DFT results

Calculations on MgB$_{4}$ (magnesium tetraboride) (No. 62) with GW (G0W0@r²SCAN) yield a theoretical band gap of 0.79 eV.
Calculations on Al$_{3}$As$_{2}$CuSe$_{2}$ (No. 115) with r²SCAN yield a density of 4.22 g/cm³, an energy above competing phases of 10 meV/atom and a cohesive energy of 3.86 eV/atom.
Calculations on Ge$_{3}$Ti$_{2}$Zr$_{3}$ (No. 193) with r²SCAN+rVV10 yield a volume of 18.0 Å³ per atom.
Calculations on the (211) surface of Ru$_{2}$ScTa (No. 225) with GGA-PBEsol yield a work function of 3.70 eV.
With r²SCAN, we obtain for the (001) surface of F$_{4}$LaTl (No. 62) an ionization potential of 6.39 eV.
Calculations on the (10$\bar{1}$0) surface of GaHf$_{4}$N$_{2}$ (No. 194) with r²SCAN yield a work function of 3.87 eV.
Calculations on LiSr3Cd (Cmcm) with r²SCAN+rVV10 yield a net magnetic moment of 0.00 μB per atom.
With r²SCAN, we obtain for the (20$\bar{2}$1) surface of B$_{2}$GdRu$_{3}$ (No. 191) a surface energy of 2.25 J/m².